First-principles data

A sheet of rhombohedral B2CSe (#160) (3 layers thick) was studied in rev-vdW-DF2 (remark: doubtful: the gap is so narrow that the bands may be inverted), where its harmonic mean of the directional hole effective masses equals 0.255 m0.
Within SCAN, tetragonal WGeSi (#107) is found to have a DOS near EF (about ±0.2 eV) of 0.089 states/eV per atom.
Within DFT (PBE), a neutral Al-on-Sc antisite (site 2 of 3) in monoclinic Sc2AlN3 (#10) (vs. pure elements, 24 atoms/cell) is found to have an energy of formation of 1.6 eV.
Within DFT (PBE), the neutral Se self-interstitial in trigonal ordered AlSe0.75S0.25 (#156) (vs. pure elements, 32 atoms/cell) (remark: doubtful: it includes the strain energy of another functional's geometry) is found to have an energy of formation of 0.0 eV.